First-principles data

Task: estimate the r2SCAN+rVV10 result for the band of the rock of NH2 bonded to Si (the lower in wavenumber of 2 such; one mode per cell) at the reacting site after the step N-MoF5* + N2H4 → N-MoF4(NHNH2)* + HF (earlier: MoF6 binds at N-H and loses F as HF; one surface proton had also moved) on β-Si₃N₄(0001) functionalized with NH₂ at 6.0/nm² and NH at 6.0/nm² (1.5 nm² surface cell) (remark: the product may have lower forms).
Answer: participation of the named motion in the band 78 %

Q: What does DFT-r2SCAN give for a complex of one oxygen vacancy and 2 hydrogen atoms near the interface of Al₂O₃ on In₀.₅Ga₀.₅As(110) (0.3 Å inside the amorphous Al₂O₃ layer, measured from interface 1 with the upper (110) face of In₀.₅Ga₀.₅As) (remark: one site in one model; includes a wider rearrangement of the stack; not checked against measurements)?
A: The binding energy against dissociation into 2 free H atoms (positive = bound), with charge 0 conserved is 3.16 eV, the binding energy relative to 2 free H atoms (positive if bound), Fermi level at the VBM of In₀.₅Ga₀.₅As is 4.64 eV, the dissociation energy into 2 free H atoms, Fermi level at midgap of In₀.₅Ga₀.₅As is 4.45 eV and the binding energy of 2 H atoms with respect to free atoms, positive for bound, Fermi level at the In₀.₅Ga₀.₅As conduction-band edge is 4.26 eV.

Task: estimate the DFT-r2SCAN result for an O atom (bonded to 3 Ga; 2.76 Å from the defect) at interstitial H (charge -1; as H on metal; nearest metals Ga at 1.5 Å, Ga at 2.5 Å, Ga at 2.8 Å, Ga at 3.2 Å and Ga at 3.4 Å) in amorphous Ga2O3 (remark: not checked against measurements; a learned potential made the glass; usually not the lowest form at this charge; without the cell's charged background, about 0.2 eV higher per unit of positive charge; with the core hole its sign may differ).
Answer: O 1s binding energy shift without final-state effects, relative to the O average in the defect-free film 0.15 eV and initial-state ΔBE(O 1s) vs. the same atom without the defect -0.24 eV

Q: What does PBEsol on r2SCAN geometries give for K interstitial in a-CaMgSi₂O₆ (defect charge 0, ensemble average over cells) (remark: not checked against measurements; a learned potential made the glass; charge or spin leaves the guest in some cells; a lower path may be missing)?
A: The activation barrier for moving 10 Å from the ground-state site is 1.93 eV.

Task: estimate the PBE0-D3(BJ) on r2SCAN+rVV10 geometries result for the reaction Sn-O + H2 → Sn-H + H-O of one molecule with one Sn-O bond in ZnSnO₃ in non-crystalline form (at one 1.96 Å bond selected for low product energy, attacked Sn coordinated by 5 O, leaving O by 1 Sn and 2 Zn, its other bonds at 110° and 112° to the breaking bond) (remark: a learned potential made the glass; reducing the cations instead may be far more favourable; the attacked bond doesn't fully break).
Answer: theoretical gamma-point energy gap of the simulation cell at the TS geometry 3.20 eV and theoretical Γ-point band gap of the product supercell 3.31 eV

Task: estimate the r2SCAN with semicore states result for an In atom (bonded to 5 O at 2.07 to 2.51 Å) in amorphous InZnO_x (In/Zn = 1/2) (defect-free, melt-quenched sample 6) (remark: such values missed their lab check, which had only other elements; a learned potential made the glass).
Answer: ¹¹⁵In C_Q -156 MHz

Task: estimate the RPBE//rev-vdW-DF2 result for the elementary reaction *Al(Me-amd)(CH₃)₂ → *Al(Me-amd)(CH₃) + *CH₃ on RuAl(110) (Al/Ru termination) (Me-amd: N,N'-dimethylacetamidinate) (remark: this method puts whole depositions too far uphill).
Answer: ΔE of reaction with adsorbates at infinite separation -0.51 eV

Q: What does PBEsol on HSE06 geometries give for F on O's site next to Si on Zr's site in monoclinic ZrO2 (P21/c) (charge 0, spin 1/2, on the O site with 4 Zr at a mean 2.21 Å, about C1 symmetry, nucleus: Zr with 7 O at 2.05 to 2.28 Å, 3.43 Å from the atom with the most spin) (remark: this charge is never the stable one; the isotropic part is numerically unsure by about 3 MHz; the isotropic part lacks core polarization)?
A: The isotropic component of the ⁹¹Zr hyperfine tensor is -7.03 MHz.

Q: What does DFT-PBEsol give for H diffusion along the coincidence interface of Cu(111) with Ta-terminated trigonal Ta2N(0001) (surface cell ratio 13:9, misorientation 13.9°, ε1 = -1.2% and ε2 = -1.2% in Ta₂N) (remark: the same calculation in r2SCAN missed its lab check; an idealized interface)?
A: The E_a along [1̄01], with any defect formation energy included is 0.51 eV, the E_a along [12̄1], with any defect formation energy included is 0.51 eV, the activation energy in the easiest direction minus the bulk value is 0.10 eV and the ΔQ + E_seg for the direction of lowest activation energy, with ΔQ = Q_gb − Q_bulk is -0.35 eV.

Q: What does G0W0@ωB97X-D3(BJ)//ωB97X-D3(BJ) give for gaseous CuCp(PMe3) (name: (cyclopentadienyl)(trimethylphosphine)copper) (remark: not checked against measurements)?
A: The binding energy of the occupied level numbered 13 from the HOMO, degenerate sets counted once is 16.6 eV, the binding energy of the occupied level numbered 14 from the HOMO, degenerate sets counted once is 17.0 eV, the binding energy of the occupied level numbered 15 from the HOMO, degenerate sets counted once is 18.3 eV, the binding energy of the occupied level numbered 16 from the HOMO, degenerate sets counted once is 21.4 eV, the binding energy of the occupied level numbered 17 from the HOMO, degenerate sets counted once is 22.9 eV and the binding energy of the occupied level numbered 18 from the HOMO, degenerate sets counted once is 24.8 eV.

Q: What does r2SCAN on HSE06 geometries give for a nearest-neighbor La_Zr–V_O pair in ordered Hf₀.₅Zr₀.₅O₂ (Pc) (polar orthorhombic phase, Hf and Zr in alternate (001) planes, charge 0, spin 1/2, on the O site with 1 Hf and 2 Zr at a mean 2.11 Å, about C1 symmetry, nucleus: O with 2 Zr at 2.11 to 2.34 Å and 2 Hf at 2.16 to 2.20 Å, 2.2 Å from the atom with the most spin) (remark: in a test radical the isotropic part was over 25% off the all-electron value)?
A: The ¹⁷O A_iso is -17.8 MHz and the uniaxial hyperfine constant b of the oxygen-17 nucleus (A∥ = a + 2b) is -5.60 MHz.

Task: estimate the HSE06 on r2SCAN geometries result for an O atom (bonded to 3 In and 1 Zn; 3.30 Å from the defect) at an O vacancy (charge +2; the missing O was bonded to 2 In and 2 Zn; nearest metals In at 2.4 Å, In at 2.5 Å, Zn at 2.5 Å, Zn at 2.9 Å and Zn at 2.9 Å) in amorphous InZnO_x (In/Zn = 1/3) (remark: such values missed their lab check; a learned potential made the glass).
Answer: ¹⁷O quadrupole coupling constant (C_Q) 2.82 MHz

Task: estimate the PBEsol on HSE06 geometries result for a nearest-neighbor Al_Ti–Hᵢ pair in tetragonal strontium titanium trioxide (charge +1, spin 1/2, about C1 symmetry, nucleus: Sr with 1 H at 2.44 Å and 11 O at 2.54 to 2.87 Å, 2.85 Å from the atom with the most spin) (remark: some of the distortion may be the host's own; the sign means little, as η is near 1).
Answer: nuclear quadrupole coupling constant of ⁸⁷Sr 13.7 MHz

Q: What does DFT-HSE06 give for Ni_Si in 3C-carborundum (3C polytype, charge -1, spin 3/2, about Td symmetry, nucleus: Ni with 4 C at 1.98 Å, part of the defect and with the most spin) (remark: transition-metal guests' couplings missed their lab check; the orbital term is left out, and may be large)?
A: The ⁶¹Ni anisotropic hyperfine interaction constant b (A_∥ = a + 2b) is 0.00 MHz.

Task: estimate the RPBE//rev-vdW-DF2 result for the reaction Al(CH3)3I* + Cu* → Al(CH3)2I* + Cu(CH3)* on Cu(111) (remark: an adsorbate has partly split; the path may rise further; only an estimate, as no saddle converged).
Answer: activation barrier with respect to the separately adsorbed reactants 0.50 eV

Task: estimate the harmonic transition-state theory on r2SCAN+rVV10//rev-vdW-DF2 result for the reaction Al(CH3CH(CH2)CH3)3* → Al(CH3CH(CH2)CH3)2* + CH3CH(CH2)CH3* on Al-terminated θ-CuAl2(001) precovered with 5.5 I per nm² (supercell area of 1.83 nm²) (remark: the same calculation in rev-vdW-DF2 missed its lab check on clean surfaces' barriers; it may split as it lands; the surface itself rearranges; the layer rearranges into a higher form than its reference, and a lower one may exist; the search may have missed a lower arrangement of the layer; only an estimate, as no saddle converged; may be too fast, as any rise to the separated fragments isn't counted).
Answer: log₁₀ of the forward rate constant k_f (s⁻¹) at 200 °C 0.7, log₁₀ of the forward rate constant k_f (s⁻¹) at 300 °C 2.5 and log₁₀ of the forward rate constant k_f (s⁻¹) at 400 °C 3.8

Q: What does r2SCAN+rVV10 give for the etch step (*Ge)2(*GeH)Ge(OH) + H2O(g) + H2O(g) → (*Ge)2Ge(OH)2 + *GeH2 + H2O(g) (H2O breaking the Ge-Ge dimer bond, with a second H2O as the proton's relay) on Ge(100)-2×1 with the dangling bond of every dimer atom saturated by one H (cell area 1.28 nm²)?
A: The vibrational zero-point correction to ΔE‡ with respect to the pre-reaction adsorption complex is -0.15 eV, the transition-state ZPVE relative to that of the separated reactants is 0.05 eV, the zero-point energy correction to the co-adsorption energy of the two reactant molecules is 0.20 eV and the zero-point correction ΔE_ZPE to the energy of reaction from isolated reactants to isolated products is -0.01 eV.

Q: What does r2SCAN+rVV10//rev-vdW-DF2 give for H₂* on Rh(211) at an acac precoverage of 2.2 nm⁻² (1.78 nm² cell, acac: acetylacetonate) (remark: the same calculation in rev-vdW-DF2 missed its lab check on clean surfaces; it may split as it lands; the slab's lower magnetic state isn't used)?
A: The binding energy to the surface (negative if bound) is -0.31 eV.

Task: estimate the r2SCAN+rVV10 result for the reaction Si-H + CH3OH → Si-OCH3 + H2 of one molecule with one Si-H bond in amorphous Si₄₀C₄₄H₆₀ (SiC:H, [H] = 42 at.%) (at one 1.48 Å bond picked as typical, with the attacked Si bonded to 1 H, 1 C and 2 Si, and the leaving H to 1 Si, in the product) (remark: the glass is a bond-switching model).
Answer: distance of the molecule's oxygen atom from the attacked silicon atom 1.69 Å

Task: estimate the HSE06 at r2SCAN's lattice result for a nearest-neighbor Li_Zn–V_Zn pair in zinc-blende ZnSe (charge -1, Cs symmetry, local vibrational mode: the highest of 2).
Answer: harmonic wavenumber for a supercell of 64 lattice sites with single-k-point sampling 409 cm-1

Q: What does TASK give for Sc substituting for Hf near the a-HfO₂/a-SiO₂ interface (within a-HfO₂, 0.0 Å beyond interface 2, first shell of 7 O) (remark: one site in one model; one charge is only metastable; the glass itself may hold the carrier; involves a charge at which the stack's own anions bond to each other; the same calculation in HSE06 missed its lab check)?
A: The thermodynamic transition level ε(+1/0) relative to the valence band maximum of amorphous HfO₂ is -0.16 eV and the thermodynamic transition level ε(+1/-1) relative to the valence band maximum of amorphous HfO₂ is -0.17 eV.

Task: estimate the RPBE//r2SCAN+rVV10 result for the etch reaction AgCl(s) + Hhfac(g) → Ag(hfac)(g) + HCl(g) of periodic bulk crystal of AgCl (Fm-3m) (remark: only r2SCAN+rVV10 has a lab check's verdict).
Answer: overall reaction energy, normalised to the number of atoms removed 1.53 eV

Task: estimate the r2SCAN+rVV10 result for wurtzite AlN with Zn on 8.33% of the cation sites and Ti on 8.33% of the cation sites ((0001) film at +1% biaxial strain, one quasi-random Al40Zn4Ti4N48 cell, uniform polarization reversal through the layered hexagonal structure) (remark: not checked against measurements).
Answer: switching barrier E_b 286.1 meV per formula unit, energy of the switched state relative to the initial state, with the dopant sites unchanged 3.5 meV per formula unit and P_s along c (ΔP/2) 125.5 μC/cm²

Task: estimate the DFT-r2SCAN result for vanadium substituting for Ge in rutile germanium(IV) oxide (charge state +1) (remark: such values missed their lab check).
Answer: initial-state O 1s core-level binding energy shift relative to the pristine crystal, averaged over 2 atoms at 1.9 Å from the defect center (lower value of 2 inequivalent site types at that distance) 0.59 eV, initial-state O 1s core-level binding energy shift relative to the pristine crystal, averaged over 4 atoms at 1.9 Å from the defect center (higher value of 2 inequivalent site types at that distance) 0.81 eV, initial-state Ge 2p BE shift vs. the perfect crystal (avg. of 2 atoms, 2.9 Å from defect center) 0.48 eV, initial-state O 1s core-level binding energy shift relative to the pristine crystal, averaged over 4 atoms at 3.4 Å from the defect center (lower value of 2 inequivalent site types at that distance) 0.29 eV and initial-state O 1s core-level binding energy shift relative to the pristine crystal, averaged over 3 atoms at 3.4 Å from the defect center (higher value of 2 inequivalent site types at that distance) 0.39 eV

Task: estimate the rev-vdW-DF2 result for the band of the W-C stretch of C bonded to three Mo, O and W (one mode per cell) at the reacting site after the step W(CO)6 → W(CO)5* + CO* on pristine Mo(110) slab (1.1 nm² surface cell) (remark: the product may have lower forms).
Answer: mean length of the bonds involved in the stretch 2.129 Å

Task: estimate the r2SCAN+rVV10 on rescaled r2SCAN geometries result for B bound to the C vacancy in ditantalum carbide (P3̄m1) (B coordination: 6 Ta, incl. E_f(V_C) vs. elemental C, B source: B₂H₆, H₂ released) (remark: not checked against measurements).
Answer: E_sol (no ZPE) 0.64 eV and E_sol incl. r2SCAN ZPE 0.33 eV

Task: estimate the r2SCAN+rVV10//rev-vdW-DF2 result for the bond-breaking step H₂O* → OH* + hydrogen adatom on iridium (111) with a preadsorbed CH₂CHCH₂ density of 2.9 nm⁻² (supercell area of 1.03 nm²) (remark: the same calculation in rev-vdW-DF2 missed its lab check on clean surfaces' barriers; it binds differently on the clean surface).
Answer: ΔE_a,app (covered − clean), with gas-phase reference states -0.05 eV

Q: What does ωB97M-V/C-PCM//B3LYP-D4 give for the aqueous oxidation of the Si-H bond of SiH2(SiH3)-H (a cluster model of silicon) by H2SO5 (3 further explicit waters, etchant at 1 mol/L, its parts already together, one-step oxidation) (remark: this method missed its lab check; B3LYP-D4 and ωB97M-V disagree, so the saddle may be misplaced; probably too high, as this functional overestimates saddles with a long O-O bond)?
A: The ΔG‡(25 °C, largest rise from reactants or any earlier minimum) is 144.7 kJ mol⁻¹ and the base-10 logarithm of the per-bond Eyring rate in s⁻¹ at 25 °C and a pre-associated etchant concentration of 1 mol L⁻¹ is -12.6.

Task: estimate the DFT-HSE06 result for Oᵢ in ferroelectric orthorhombic hafnium(IV) oxide (total magnetic moment 0 μB for q = 0 and 1 μB for q = -1) (remark: a lower electronic state was found; one charge is never the lowest (negative U); such energies were too low in their lab check).
Answer: vertical optical transition energy for electron ionization at q = -1 6.06 eV

Q: What does DFT-r2SCAN give for interstitial Ge in amorphous SiBCN containing 8% H (cell average, taking the minimum-energy configuration from each cell) (remark: not checked against measurements; the glass is a bond-switching model; the guest binds to a flaw of the glass in some cells; a charge between them is left out, as it didn't stay on the guest)?
A: The (+2/0) thermodynamic transition level above the valence band edge is 0.64 eV.

Task: estimate the LC-ωPBE-D3(BJ)/SMD//B3LYP-D4 result for OH⁻-mediated In–As bond scission in the InAs model cluster In(OH)₂(H₂O)-AsH₂ in water (1 M etchant, +2 explicit H2O, hydrolytic cleavage) (remark: this method missed its lab check; the metal has fewer neighbors than in many solids, so may react far more easily than its film; the metal may hold too few waters; ωB97M-V's barriers on metals are below measured ones).
Answer: ΔG‡(25 °C, largest rise from reactants or any earlier minimum) 109.3 kJ mol⁻¹ and log10 of the pseudo-first-order Eyring rate constant per bond in s⁻¹ at 25 °C and 1 mol/L etchant -6.3

Q: What does rev-vdW-DF2 give for the band of the O-H stretch of OH bonded to Si (2 modes per cell) at the reacting site before the step O-H* + SiMe3(OEt) → O-SiMe2(OEt)* + CH4 on amorphous SiO₂ with 4.1 OH/nm² (1.5 nm² surface cell) (remark: such values missed their lab check in r2SCAN+rVV10; one small patch, and a learned potential made the glass)?
A: The intensity-weighted average harmonic wavenumber is 3716 cm-1.